DFT results

Within DFT-HSE06, the complex formed by a H interstitial and an O interstitial (H(i)–O(i)) in diamond cubic Si (Fd-3m) (charge 0, spin 1/2, about Cs symmetry, nucleus: Si with 1 H at 1.72 Å and 3 Si at 2.32 Å, with the most spin) (remark: this charge is never the stable one; probably depends on the cell's size) is found to have an atomic spin population (Voronoi partitioning) of 0.200 electrons, an integrated s spin density inside the atomic PAW sphere of 0.010 electrons and an integrated p spin density inside the atomic PAW sphere of 0.081 electrons.
Zn at the (10-13)[1-210] symmetric tilt grain boundary in hcp Ru (one solute atom per 0.67 nm²) was studied in DFT-PBEsol (remark: only its sign in r2SCAN was checked against measurements), where its change in Griffith work of interfacial separation per solute atom (Rice-Wang, negative if embrittling), solute kept at the site where cleavage finds it equals -1.07 eV.
surface decomposition of TaCl4* to TaCl3* + Cl* on the Si termination of TaSi2(10-12) was studied in harmonic transition-state theory on RPBE//rev-vdW-DF2 (remark: the surface itself rearranges), where its base-10 logarithm of the per-site reverse rate constant in s⁻¹ at 300 °C and unit coverages equals 6.2.
Within scalar-relativistic LDA, an isolated pair of neutral C and Au atoms (lowest electronic state found, head-on collision, by centre-of-mass energy) (remark: not checked against measurements) is found to have a r_min(E = 1000 eV) of 0.4518 Å and a r_min(E = 3000 eV) of 0.3005 Å.
WOF4 + HCl → W(OH)ClF4 (addition, gas phase) was studied in PW6B95-D3(BJ)//ωB97X-D3(BJ) (remark: not checked against measurements), where its 298 K reaction enthalpy equals -5.8 kJ mol⁻¹.
wurtzite GaN with Sc on 8.33% of the cation sites (stress-free, one quasi-random Ga44Sc4N48 cell, uniform polarization reversal through the layered hexagonal structure) was studied in r2SCAN+rVV10, where its Psp (half the switching charge along c) equals 130.4 μC cm⁻², its mean distance moved by the anions relative to the cations equals 1.262 Å and its effective anion charge averaged over the switching path equals -2.98 e.
An O atom (bonded to 4 In; 2.90 Å from the defect) at an O vacancy (charge 0; the missing O was bonded to 3 In; nearest metals In at 1.6 Å, In at 2.0 Å, In at 2.3 Å, In at 3.6 Å and In at 3.6 Å) in amorphous In-Zn oxide (In:Zn = 2:1) was studied in DFT-r2SCAN (remark: not checked against measurements; a learned potential made the glass; it may ionize in a larger cell; with the core hole its sign may differ), where its initial-state O 1s core-level shift (CLS) from the mean O binding energy in the defect-free film equals -0.24 eV and its O 1s binding energy shift without final-state effects, relative to the same atom in the absence of the defect equals -0.12 eV.
W on the Ga site (W(Ga)) in monoclinic InGaZnO4 (P2/m) (cation-ordered structure, lowest-energy configuration for each charge state) was studied in DD-r2SCAN (remark: not checked against measurements), where its lowest of the three principal elastic dipole components, charge +3, Fermi level pinned to the VBM (positive = lattice dilation) equals 8.6 eV, its middle of the three eigenvalues of the elastic dipole P, charge state q = +3, Fermi level pinned at the VBM, P > 0 for expansion equals 14.0 eV and its P1 in the +3 charge state for EF = Ev (elastic dipole principal values ordered P1 ≥ P2 ≥ P3, positive for dilatation of the crystal) equals 26.3 eV.
The reaction N-H* + MoCp2H2 → N-MoH(C5H5)2* + H2 (MoCp2H2 = bis(cyclopentadienyl)dihydridomolybdenum) at a full inhibitor layer of acetylacetone (enol) (bound by Hacac + NH2* → C5H7O2* + NH3; 3.4 per nm²), less one molecule per cell, on a-Si3N4 with 4.3 NH2/nm² and 4.3 NH/nm² (1.16 nm² surface unit cell) was studied in optB88-vdW//r2SCAN+rVV10 (remark: not checked against measurements; its edge-sharing tetrahedra may be unusually reactive; one patch of a glass that a learned potential made; the separated products may be too high; the slab has a lower form), where its reaction energy including product desorption, relative to the separated reactants equals 0.67 eV.
Within transition-state theory with Eckart tunneling on ωB97M-V//ωB97X-D3(BJ), the protonolysis reaction AlF3(g) + HI(g) → AlF2I(g) + HF(g) (remark: this method missed its lab check on rates; overstated, as the saddle lies below the reactants) is found to have a decadic logarithm of the reaction rate constant in cm³ per molecule per second at 100 °C in the high-pressure limit of -14.1, a decadic logarithm of the reaction rate constant in cm³ per molecule per second at 200 °C in the high-pressure limit of -13.1, a decadic logarithm of the reaction rate constant in cm³ per molecule per second at 300 °C in the high-pressure limit of -12.7 and a decadic logarithm of the reaction rate constant in cm³ per molecule per second at 400 °C in the high-pressure limit of -12.6.
Within ωB97X-D3(BJ), gaseous ZrCpF3 (name: (cyclopentadienyl)trifluorozirconium) is found to have a ZPE of 2.487 eV.
Within DFT-PBEsol, perovskite SrHfO3 ((110) film at 0% biaxial strain, space group P-1) (remark: not checked against measurements) is found to have a deformation energy vs. the unstressed lattice of 0.5 meV per formula unit and a mean in-plane stress (positive for tension) of -0.1 GPa.
C2H2* → 2 CH* on Zn-precovered Ir(111) (15.5 Zn/nm²) (1.03 nm² surface supercell) was studied in optB88-vdW//rev-vdW-DF2 (remark: the same calculation in rev-vdW-DF2 missed its lab check on clean surfaces' barriers; the saddle has no imaginary mode on a rigid slab), where its energy barrier for the surface reaction from the adsorbed initial state equals 2.19 eV, its reverse activation barrier from the separately adsorbed products equals 0.39 eV and its apparent activation energy relative to the gas-phase reactant equals 1.47 eV.
An O atom (bonded to 1 In and 2 Ga; 3.64 Å from the defect) (the higher in coupling of 2 such) at interstitial H (charge -1; as a hydroxyl; nearest metals Ga at 2.5 Å, Ga at 2.6 Å, Zn at 2.6 Å, In at 2.8 Å and Ga at 2.8 Å) in a-InGaZnO (In:Ga:Zn = 1:2:1) was studied in DFT-r2SCAN (remark: such values missed their lab check; a learned potential made the glass; it may ionize in a larger cell; metals trap two of the electrons, and in HSE06 such forms are almost never as stable as charge +1), where its C_Q(¹⁷O) equals 5.30 MHz and its quadrupole asymmetry parameter η equals 0.46.
Within transition-state theory on rev-vdW-DF2//r2SCAN+rVV10, MoCl5 adsorbed on a full inhibitor layer of trimethylamine (bound by NMe3 → C3H8N* + ½ H2; 3.4 per nm²) on bare (110) face of tungsten (surface cell area 1.48 nm², p = 10 Pa) (remark: not checked against measurements; with estimated vibrations) is found to have a base-10 logarithm of the equilibrium fractional coverage of the intact adsorbate at 400 °C, without reactions of 0.0.
The reaction Cl* + H* → HCl(g) (recombinative desorption) at neighbouring atoms of two dimers in one row (Si-Cl and Si-H) on hydrogen-covered Si(001)-(2×1) surface, apart from the reaction site, with one tin atom directly underneath that site (surface cell area 2.36 nm²) was studied in RPBE//r2SCAN+rVV10 (remark: not checked against measurements), where its E_rxn to fully separated products equals 2.74 eV, its ΔEr to the adsorbed product state, prior to desorption equals 2.78 eV and its ΔE_des of the gaseous product equals -0.04 eV.
Within DFT-HSE06, Ge on the Hf site (Ge(Hf)) in zircon-type HfSiO4 (charge -1, spin 1/2, about C2v symmetry, nucleus: Hf with 8 O at 2.10 to 2.26 Å, 6.59 Å from the atom with the most spin, mean of 4 alike) (remark: this charge is never the stable one; the isotropic part lacks core polarization) is found to have a smallest-magnitude principal value of the ¹⁷⁷Hf hyperfine tensor of 2.81 MHz, a ¹⁷⁷Hf principal hyperfine coupling constant (middle by magnitude) of 2.85 MHz and a ¹⁷⁷Hf HFC principal value Aii (greatest in magnitude) of 3.42 MHz.
Within r2SCAN with semicore states, a Ga atom (bonded to 5 O at 1.89 to 2.04 Å) in a-InGaZnO (In:Ga:Zn = 10:1:1) (sample 3, generated by quenching, no defect introduced) (remark: such values missed their lab check; a learned potential made the glass) is found to have a ⁷¹Ga NMR quadrupolar coupling parameter C_Q of -10.3 MHz.
Within B2GP-PLYP-D3(BJ)//ωB97X-D3(BJ), the fragmentation of an isolated Si5H12 molecule into Si(SiH3)3⁻ and SiH3 upon electron attachment (remark: not checked against measurements) is found to have a thermodynamic threshold energy at 0 K of 0.74 eV.
Within ωB97X-D3(BJ), the gas-phase protonolysis TS for TaBr5 + N2H4 → Ta(NH2NH)Br4 + HBr (step 2 of the 2-step path with 2S+1 = 1) is found to have a Ta–Br separation for the bond that undergoes scission in the reaction of 4.52 Å, a Ta-Br Mayer bond order (bond broken by the reaction) of 0.03, a H–N separation for the bond that undergoes scission in the reaction of 1.40 Å, a H-N Mayer bond order (bond broken by the reaction) of 0.27, a Ta–N distance (bond formed in the reaction) of 2.08 Å and a MBO of the Ta–N bond that forms in the reaction of 1.35.
Within HSE06 ΔSCF on r2SCAN geometries, a Ga atom (with a share of the trapped electrons; neighbours O at 1.88, 1.96, 1.97 and 2.18 Å; nearest metal Ga at 2.41 Å; 3.43 Å from the defect) at interstitial H (charge -1; as a hydroxyl; nearest metals Ga at 2.2 Å, Ga at 2.7 Å, Ga at 3.0 Å, Ga at 3.2 Å and Ga at 3.3 Å) in amorphous Ga2O3 (remark: not checked against measurements; a learned potential made the glass; metals trap two of the electrons, and in HSE06 such forms are almost never as stable as charge +1; includes a lasting rearrangement of the glass; without the cell's charged background, about 0.2 eV higher per unit of positive charge) is found to have a XPS chemical shift ΔEb of the Ga 2p level relative to its mean in the defect-free film of -0.90 eV.
Within vdW-DF2, InCl3 adsorbed on bare Rh(111) (coverage 1.01 per nm², reacted: split into InCl (on Rh) and 2 × Cl (on Rh), 2 In-Cl bonds opened) (remark: the same calculation in r2SCAN+rVV10 missed its lab check; counts from the monomer, though the vapour can be largely dimers; other products may be lower) is found to have a reactive adsorption energy from the gas (negative if exothermic) of -2.67 eV.
Within HSE06-D3(BJ)//r2SCAN+rVV10, the reaction N-H* + RuO4 → N-RuO3(OH)* on AlN(0001), with NH2 on three in four of the top Al atoms and NH3 on the rest (1.00 nm² cell) (remark: not checked against measurements; its electronic state is in doubt; the polar slab has an unscreened field) is found to have a reaction energy to the adsorbed products, relative to the separated reactants of 1.05 eV.
Et2Zn on a clean Ti(0001) surface (non-dissociative adsorption, θ = 0.84 nm⁻²) was studied in r2SCAN+rVV10 (remark: this method missed its lab check; the slab's magnetism is unchecked; the slab's magnetism is probably much exaggerated; at best metastable, as a reacted form is lower in r2SCAN+rVV10), where its E_slab+ads − E_slab − E_ads,free equals -1.89 eV.
Within binary-encounter-Bethe (BEB) theory on Hartree-Fock orbitals with an ωB97M-V threshold, gaseous CuCp(PF3) (name: (cyclopentadienyl)(trifluorophosphine)copper) (remark: not checked against measurements; Hartree-Fock's electronic state may differ from DFT's) is found to have an electron-impact TICS at 10 eV of 0.722 Å², an electron-impact TICS at 12 eV of 1.46 Å², an electron-impact TICS at 15 eV of 2.59 Å², an electron-impact TICS at 20 eV of 4.98 Å², an electron-impact TICS at 30 eV of 9.82 Å² and an electron-impact TICS at 50 eV of 14.9 Å².
Within r2SCAN-D4/SMD//B3LYP-D4, the Si–N bond-breaking step in wet etching of silicon nitride by aqueous HF in the presence of H3O⁺ (SiF-NH at one corner of a Si4(NH)6 cage cluster, H at the others) (3 extra explicit H2O, [preassociated etchant] = 1 M, associative alternative to the lowest-energy path found) (remark: this method missed its lab check; ωB97M-V's Si-N barriers are far below those from measured etch rates) is found to have a Gibbs free energy of activation ΔG‡ at 25 °C for the greatest climb from the reactants or any previously reached minimum of 23.3 kJ mol⁻¹.
the (103)[010] symmetric tilt grain boundary in C11b MoSi2 was studied in DFT-r2SCAN, where its largest interstitial void radius, measured to the nearest nucleus equals 1.75 Å.
dissociative ionization of gaseous AlF2Br into AlFBr + F⁺ + 2 e⁻ by electron impact was studied in CCSD(T)//ωB97X-D3(BJ) (remark: not checked against measurements), where its thermodynamic threshold energy at 0 K equals 23.98 eV.
a (223)-oriented CoSi2 surface (unreconstructed fluorite lattice, miscut from (111), terraces capped by a whole Si-Co-Si triple layer, energetically preferred edge in PBEsol with chemical potentials halfway between their limits, 5-coordinate Si as the most undercoordinated atom, 1 additional Si atom per repeat compared with the bulk and terraces) was studied in LDA on rescaled PBEsol geometries (remark: not checked against measurements), where its workfunction equals 5.10 eV.
Within HSE06-D3(BJ)//r2SCAN+rVV10, the reaction SiH3* + H* → SiH2* + H2(g) (elimination from an adsorbed fragment; the group's H leaves with the other site's H, and its Si atom bonds to that site) at an atom of a step's edge and a top atom bonded to it (Si-SiH3 and C-H) on 4H-polytype SiC, (000-1) surface with bilayer steps, remaining dangling bonds terminated by H (surface cell area 2.62 nm²) (remark: not checked against measurements) is found to have an E_rxn to fully separated products of 2.18 eV, a ΔEr to the adsorbed product state, prior to desorption of 2.11 eV and a ΔE_des of the gaseous product of 0.08 eV.
A Zn atom (bonded to 4 O and 1 H; to 4 O without the defect; 1.82 Å from the defect) at interstitial H (charge -1; as H on metal; nearest metals Zn at 1.6 Å, Zn at 1.8 Å, In at 2.6 Å, In at 2.8 Å and Zn at 3.2 Å) in a-InZnO (In:Zn = 1:1) was studied in DFT-r2SCAN (remark: not checked against measurements; a learned potential made the glass; usually not the lowest form at this charge; includes a lasting rearrangement of the glass; without the cell's charged background, about 0.2 eV higher per unit of positive charge; with the core hole its sign may differ), where its initial-state Zn 1s core-level shift (CLS) from the mean Zn binding energy in the defect-free film equals -0.11 eV and its Zn 1s binding energy shift without final-state effects, relative to the same atom in the absence of the defect equals 0.03 eV.
wurtzite AlN co-doped with Mg (16.7% of cation sites) and Ti (16.7% of cation sites) (zero external stress, random alloy modelled by one Al32Mg8Ti8N48 SQS) was studied in r2SCAN+rVV10, where its volume per cation site equals 21.99 Å3, its axial ratio c/a equals 1.571 and its u_avg (wurtzite internal parameter) equals 0.3866.